DFT (r2SCAN) predicts that NaSrP (sodium strontium phosphide) in #189 has a net spin moment of 0.00 μB/atom.

DFT (r2SCAN) gives Hf5TaC6 (hafnium tantalum carbide) in #12 a net spin moment of 0.00 μB/atom.

DFT (r2SCAN) gives Ho2Fe3Al in R-3m (remark: 4f moments left out) a net spin moment of 0.00 μB/atom.

DFT (r2SCAN) gives dimethyltellurium diiodide (C2H6TeI2) in #15 a net spin moment of 0.00 μB/atom.

DFT (r2SCAN) predicts that Ir2InB2 (iridium indium boride) in #139 has a net spin moment of 0.00 μB/atom.

DFT (r2SCAN) gives YNiH3 (yttrium nickel hydride) in #63 a net spin moment of 0.16 μB/atom.

r²SCAN+rVV10 gives HgAg2GeSe4 in #82 a net spin moment of 0.00 μB/atom.

DFT (r2SCAN) gives MgAl10O16 (magnesium aluminum oxide) in #8 a net spin moment of 0.00 μB/atom.

r²SCAN+rVV10 predicts that Ba2HOI in #156 has a net spin moment of 0.00 μB/atom.

DFT (r2SCAN) predicts that La3Co2Ga3 in Cmcm has a net spin moment of 0.00 μB/atom.

DFT (r2SCAN) predicts that L21 AlHfCu2 has a net spin moment of 0.00 μB/atom.

DFT (r2SCAN) predicts that MnFeGa in Pnma has a net spin moment of 1.92 μB/atom.

DFT (r2SCAN) gives the Nb-Mo compound NbMo in #221 a net spin moment of 0.00 μB/atom.

DFT (r2SCAN) gives Laves phase Ni3Ti2Si a net spin moment of 0.27 μB/atom.

hybrid DFT (HSE06) predicts that Ba5Pt2O9 in P321 has a net spin moment of 0.00 μB/atom.

DFT-PBEsol gives NiIrSi (nickel iridium silicide) in #62 a net spin moment of 0.00 μB/atom.

DFT (r2SCAN) predicts that K2GeOS2 in #12 has a net spin moment of 0.00 μB/atom.

HSE06+D3 predicts that POBr3 in Pnma has a net spin moment of 0.00 μB/atom.

DFT (r2SCAN) predicts that the Sc-Cu-Al compound ScCu2Al in #225 has a net spin moment of 0.00 μB/atom.

DFT (r2SCAN) predicts that caesium peroxide (Cs2O2) in #71 has a net spin moment of 0.00 μB/atom.

DFT (r2SCAN) predicts that Cu2MgIn2S5 in Cm has a net spin moment of 0.00 μB/atom.

DFT (r2SCAN) gives NaAlSe2 (sodium aluminum selenide) in #140 a net spin moment of 0.00 μB/atom.

r²SCAN+U+rVV10 gives Sr2Ag2O5 in Pna21 a net spin moment of 0.00 μB/atom.

DFT (r2SCAN) gives irarsite (IrAsS) in #198 a net spin moment of 0.00 μB/atom.

r²SCAN+rVV10 gives Ge3Te4 in #164 a net spin moment of 0.00 μB/atom.

r²SCAN+U gives Li6Cu9P8O32 in #2 (remark: the magnetic order is undecided) a net spin moment of 0.02 μB/atom.

hybrid DFT (HSE06) predicts that Li2Sr9Zn4O14 (lithium strontium zinc oxide) in #12 has a net spin moment of 0.00 μB/atom.

DFT (r2SCAN) gives Li2Ni2Si (lithium nickel silicide) in #166 a net spin moment of 0.00 μB/atom.

DFT (r2SCAN) gives Fe7Rh in Im-3m a net spin moment of 2.51 μB/atom.

DFT-PBEsol predicts that the Pr-Os compound PrOs2 in #227 (remark: 4f moments left out) has a net spin moment of 0.00 μB/atom. In experiments on PrOs2 (P63/mmc), the saturation moment per atom is 0.487 μB.

r²SCAN+rVV10 gives P2-type sodium cobalt oxide a net spin moment of 0.00 μB/atom.

DFT (r2SCAN) gives NdFeAl4 in Pmma (remark: 4f moments left out) a net spin moment of 0.00 μB/atom.